Computed values

When iron incorporated on the platinum sublattice (site 3 of 3) in trigonal TiVPt3Si5 (P3m1) (on 1 of 9 sublattice sites) is calculated with PBEsol, the DOS near EF (about ±0.4 eV) is 0.507 states/eV per atom.
When aluminum incorporated on the carbon sublattice (site 1 of 3) in triclinic Cu2C3S3 (P-1) (on 1 of 12 sublattice sites) is calculated with HSE06, the DOS near EF (about ±0.4 eV) is 0.171 states/eV per atom.